First-principles data

r2SCAN+rVV10 gives Cu2CdSnTeSe3 [Cm] a formation enthalpy of -0.4 eV atom⁻¹. r2SCAN gives orthorhombic Ca3Co2Sn7 [Cmmm] a formation enthalpy of -0.3 eV atom⁻¹. r2SCAN+rVV10 predicts that rhombohedral Ni3Cu7 [R-3m] has a mean atomic volume of 11 Å^3/atom. Experiment gives CaGa2S4 (orthorhombic, Fddd) a band gap of 4.2 eV. DD-r2SCANH with spin-orbit coupling predicts that orthorhombic CaGa2S4 [Cccm] has a computed band gap of 4.4 eV. r2SCAN gives Ruddlesden–Popper NaNdTiO4 [P-42_1m] a formation enthalpy of -3.2 eV atom⁻¹. r2SCAN+rVV10 predicts that the (010) facet of monoclinic CsDyW2O8 [P2/c] (remark: 4f levels left out) has a semilocal ionization energy of 5.37 eV and a semi-local DFT electron affinity (EA) of 1.15 eV. r2SCAN predicts that the (11-3) facet of monoclinic HfPdGe [P2_1/m] has a WF of 4.5 eV. r2SCAN+rVV10 predicts that tetragonal Y4ZrN5 [I4/m] (remark: 100% if the elements aren't told apart) has a fractional area of the dominant set of symmetry-equivalent faces on the Wulff polyhedron of 66 %. r2SCAN0 gives cubic Ba8ScZr7O24 [Pm-3m] a maximum magnetic moment on an individual atom of 0.11 μB and a magnetisation μ_0M of 0.02 T. r2SCAN+rVV10 predicts that LiPrP [P63/mmc] has a K_0 of 75 GPa. r2SCAN gives pseudowollastonite-type BaGeO3 [C2/c] an equilibrium crystal shape (ECS) elongation of 1.44, an equilibrium crystal shape (ECS) flatness of 1.08, a fractional area of the dominant set of symmetry-equivalent faces on the Wulff polyhedron of 25 %, an area-weighted mean surface energy from the Wulff construction of 0.624 J/m^2, a formation energy ΔE_f for a 5 nm crystallite of -2.406 eV atom⁻¹ and a sphericity (Wulff construction) of 0.90. rev-vdW-DF2 predicts that AlAsO3 [R-3] has a magnetization M of 0.0 μB per atom.